DFT results

| Crystal | Space group | Case | Method | Result |
|---|---|---|---|---|
| Ga4Pd3Ba | P4/mmm, tetragonal | - | HSE | density of states within about 0.4 eV of the Fermi energy 0.367 states/eV per atom; Voigt–Reuss–Hill shear modulus 16.16 GPa; Young's modulus (Voigt–Reuss–Hill average) 45.02 GPa; elastic stiffness constant C11 122.4 GPa; elastic stiffness constant C12 40.31 GPa; elastic stiffness constant C13 52.11 GPa |
| GaV2C | P6_3/mmc, hexagonal | substitutional iron on the vanadium site (Fe_V), 1 in 16 | r²SCAN+rVV10 | density of states within about 0.4 eV of the Fermi energy 0.549 states/eV per atom; electron spin polarization in an energy window around E_F -2.65 %; highest spin moment of any atom 2.447 μ_B |